Simulation summary

* TiCrCl6, 2D sheet: AM05 (remark: doubtful: the cell and its end members may not have kept one structure) mixing enthalpy ΔH_mix with respect to CrCl3 and TiCl3 in the same 2D structure 13.68 meV atom⁻¹